1. cubic Laves phase YAl2, neutral aluminum-site vacancy, Y-rich environment, 48 atoms per supercell: r²SCAN defect formation energy 1.40 eV
2. nickeline (NiAs) in P63/mmc, neutral As vacancy, 32-atom cell, Ni-rich: GGA-PBE defect formation energy 0.79 eV